{"formula": "MnFeAl12", "sg": "Amm2", "case": "neutral Al vacancy (next to 9 Al and 2 Mn), 28-atom cell", "xc": "r²SCAN", "remark": "doubtful: the cells may be in different spin or electronic states, so their differences needn't come from the stated change", "density of states within about 0.4 eV of the Fermi energy [states/eV per atom]": 0.323}
{"formula": "Sc2MnNi2", "sg": "C2/m", "xc": "GGA-PBEsol", "density of states within about 0.4 eV of the Fermi energy [states/eV per atom]": 0.956, "largest on-site spin moment [Bohr magnetons]": 2.888}
{"formula": "AgCuPS4", "sg": "I-4", "case": "neutral vacancy on the Ag sublattice (VAg), 35-atom cell", "xc": "OFR2", "density of states within about 0.4 eV of the Fermi energy [states/eV per atom]": 0.615}
{"formula": "TiCoPtAl", "sg": "I-4m2", "case": "Ta replacing Ti (TaTi), 1 in 8", "xc": "r²SCAN", "remark": "doubtful: the average over energy may be far from the value at the Fermi level itself, and can even change the other way", "density of states within about 0.4 eV of the Fermi energy [states/eV per atom]": 0.672}